Simulation summary

At the HSE level, the (0 0 1) surface plane of Ti₂Fe₃Pt₄ (C2/m) (15.3 Å film) shows a calculated bandgap of 0.00 eV.
According to HSE, Pd₅AuAs (P4/mmm) has a calculated bandgap of 0.00 eV.
According to GGA-PBEsol, the (1 1 0) surface plane of Sn₂SSe₂Te (Imm2) (16.3 Å film) has a calculated bandgap of 0.00 eV.
At the PBEsol+D3(BJ) level, BeCd₂HgTe₄ (I4̄2m) shows a calculated bandgap of 0.66 eV.
According to HSE, FeCoSi (P6̄2m) has a calculated bandgap of 0.00 eV.
At the GGA-PBEsol level, the (1 1 0) surface plane of ScIrCoGa (F4̄3m) (12.9 Å film) shows a calculated bandgap of 0.00 eV.
At the HSE level, YScRhPt (P4mm) shows a calculated bandgap of 0.00 eV.
According to HSE12, a film with its surfaces parallel to the (100) planes of Ir₂CoNi (about 7 Å thick, with Fe for the outermost Co) has a calculated bandgap of 0.00 eV.
At the HSE level, the (110) surface of γ-CuI (F-43m) (6.3 Å film) shows a calculated bandgap of 2.11 eV. As measured, bulk CuI (γ, zincblende, F-43m) has a band gap of 3.12 eV (0 K, direct).
According to r2SCAN+SOC, the (0 0 1) surface plane of Pt (9.8 Å film) has a calculated bandgap of 0.00 eV. Experiment gives bulk Pt (Fm-3m) a band gap of 0 eV (a metal, no gap).
At the HISS level, La₃RuSn (P2₁/m) shows a calculated bandgap of 0.00 eV.
According to HSE, a film with its surfaces parallel to the (001) planes of AuAgIn (about 9 Å thick) has a calculated bandgap of 0.00 eV.
According to HISS+SOC, the (0 1 0) surface plane of B₄PAs₂Sb (Cm) (6.8 Å film) has a calculated bandgap of 1.57 eV.
According to GGA-PBEsol, the (0 0 1) surface plane of RhPtPd₄ (C2/m) (4.2 Å film) has a calculated bandgap of 0.00 eV.
At the DFT-LDA level, NiHfAs2 (Pnma) shows a calculated bandgap of 0.00 eV.
At the HSE level, the (1 0 0) surface plane of Ga₂Al₃As₃Sb₂ (Imm2) (6.2 Å film) shows a calculated bandgap of 0.42 eV.
According to HSE, a film with its surfaces parallel to the (112̄0) planes of MgCd₂HgTe₄ (about 9 Å thick, with S for the outermost Te) has a calculated bandgap of 1.74 eV.
At the HSE level, the (101̄0) surface plane of Ru₅Co (R32) (8.0 Å film) shows a calculated bandgap of 0.00 eV.
At the HSE level, the (0 1 0) surface plane of TlTaSe₃ (Pnma) (3.6 Å film) shows a calculated bandgap of 1.74 eV.
According to GGA-PBEsol, Y₂TaNbN₄O₂ (Pm) has a calculated bandgap of 2.16 eV.
According to PBE0@PBE, Ga₂SeS (R3m) has a calculated bandgap of 2.73 eV.
At the HSE level, the (100) surface of Zr2PtSi2 (Immm) (7.6 Å film) shows a calculated bandgap of 0.00 eV.
At the HSEsol level, a film with its surfaces parallel to the (100) planes of MnCo₄Ni₄ (about 11 Å thick (on the ordered crystal's own axes), with Pt for the outermost Ni) shows a calculated bandgap of 0.00 eV.
According to HSE, LiCd2GaSe2S2 (Fmm2) has a calculated bandgap of 2.64 eV.
At the rVV10 level, a freestanding sheet of BiTe₂Br₄ (P1̄) (2 layers) shows a calculated bandgap of 0.73 eV.
At the HSE level, LuScPd₂ (Immm) shows a calculated bandgap of 0.00 eV.
At the HSE12s level, MnAg₃S₄ (I4̄2m) shows a calculated bandgap of 0.00 eV.
According to HSE, the (10-10) surface of Y2Rh3Si (P63/mmc) (4.7 Å film) has a calculated bandgap of 0.00 eV.
At the EV93 level, LuPd₂Si (Pnma) shows a calculated bandgap of 0.00 eV.
According to HSE, Ca₄In₂O (I4₁/amd) has a calculated bandgap of 0.00 eV.
At the LDA (VWN) level, Sb₂Te₃ (C2/m) (remark: doubtful: the gap is so narrow that the bands may be crossed or inverted) shows a calculated bandgap of 0.08 eV. In the lab, Sb2Te3 (tetradymite, R-3m) shows a band gap of 0.3 eV (298 K).
At the HSE level, the (112̄0) surface plane of CsHgInCl₆ (P312) (10.1 Å film) shows a calculated bandgap of 4.31 eV.